DFT results

IrCoNi₂Al₄ [I4mm, No. 107] by BEEF-vdW → average DOS within approximately ±0.2 eV of the Fermi level 0.538 states/eV per atom
YAg₂Al [Fm3̄m, No. 225] by LDA (VWN) → average DOS within approximately ±0.2 eV of the Fermi level 0.383 states/eV per atom, Fermi velocity averaged over the Fermi surface 6.668 10⁵ m/s
Ti₂PdNi₂(100) slab [P4/mbm, No. 127], 6.7 Å film by TM → average DOS within approximately ±0.2 eV of the Fermi level 1.000 states/eV per atom
Rh2In2Sn [P-3m1], (10-10) surface, 7.7 Å film by HISS+SOC → average DOS within approximately ±0.2 eV of the Fermi level 0.386 states/eV per atom